Calculations on Mg3ZnSe2Te2 (R3m) with PBEsol yield a formation energy from the elements of -0.9 eV per atom.

With rev-vdW-DF2, we obtain for Hf6Sb2As (P-62m, No. 189) (remark: doubtful: it includes the strain energy of another functional's geometry) a formation energy from the elements of -0.5 eV per atom.

Calculations on Ga2Hf4GeC (P-3m1, No. 164) with r2SCAN yield a formation energy from the elements of -0.6 eV per atom.

Calculations on HfRhAgSn (F-43m) with LAK yield a formation energy from the elements of -0.3 eV per atom.

Calculations on NbTi3CN3 (Amm2, No. 38) with PBEsol yield a formation energy from the elements of -1.5 eV per atom.

Calculations on Al3CoRu2 (Cmmm, No. 65) with SevenNet-0 (machine-learned potential) yield a formation energy from the elements of -0.7 eV per atom.

With r2SCAN, we obtain for VNaBr6 (F-43m, No. 216) a formation energy from the elements of -1.1 eV per atom.

Calculations on Ba2TaO4 (I4/mmm) with r2SCAN yield a formation energy from the elements of -3.0 eV per atom.

Calculations on VW4B6 (Cmmm, No. 65) with PET-MAD-S 1.6 (machine-learned potential) yield a formation energy from the elements of -0.5 eV per atom.

Calculations on MoTa3N2 (P-3m1, No. 164) (P-3m1 ordering, 25% unlike pairs) with HSE06 (remark: doubtful: it includes the strain energy of another functional's geometry) yield a formation energy from the elements of -0.7 eV per atom.

With PET-OMat-S (machine-learned potential), we obtain for AgMoCl6 (R-3, No. 148) a formation energy from the elements of -0.9 eV per atom.

With SevenNet-l3i5 (machine-learned potential), we obtain for Cu2LaO4 (I4_1/a, No. 88) a formation energy from the elements of -1.6 eV per atom.

Calculations on CuNb2Hf (P4/mmm, No. 123) with MS-PBEl yield a formation energy from the elements of 0.1 eV per atom.

Calculations on ZnPdPt2Mg4 (R-3m, No. 166) with HSE06 yield a formation energy from the elements of -0.8 eV per atom.

Calculations on Zn3CaO4 (Cm, No. 8) (P1 ordering, 46% unlike pairs) with PBEsol yield a formation energy from the elements of -1.8 eV per atom.

Calculations on ordered Li0.5K0.5PbCl3 (R3, No. 146) with SevenNet-l3i5 (machine-learned potential) yield a formation energy from the elements of -1.5 eV per atom.

With MACE-MPA-0 (machine-learned potential), we obtain for MgGeAl2In2Te8 (Cm, No. 8) a formation energy from the elements of -0.3 eV per atom.

Calculations on Au5CrAs (P4/mmm, No. 123) with PBEsol (remark: not the ground state) yield a formation energy from the elements of 0.1 eV per atom.

With LDA, we obtain for GaScO3 (Pmn2_1, No. 31) (remark: doubtful: it includes the strain energy of another functional's geometry) a formation energy from the elements of -2.8 eV per atom.

Calculations on FeS (P63/mmc) with RPA@PBEsol (remark: doubtful: it includes the strain energy of another functional's geometry) yield a formation energy from the elements of -0.3 eV per atom. As measured, FeS (α, P-62c) has a formation enthalpy of -95.06 kJ/mol, or -0.4926 eV/atom (298.15 K).

With BLYP, we obtain for LaCrH6 (R-3m) (remark: doubtful: it relaxed to a cell whose proportions differ from the given one's by over 8%) a formation energy from the elements of -0.2 eV per atom.

With rev-vdW-DF2, we obtain for CrW2Se4Te2 (P3m1, No. 156) a formation energy from the elements of -0.4 eV per atom.

With LDA, we obtain for ordered MnSe0.2Te0.8 (I-4m2, No. 119) (ferromagnetic) (remark: doubtful: it includes the strain energy of another functional's geometry) a formation energy from the elements of 0.4 eV per atom.

With PBEsol, we obtain for ordered KTaSe1.5S0.5 (P3m1, No. 156) a formation energy from the elements of -1.0 eV per atom.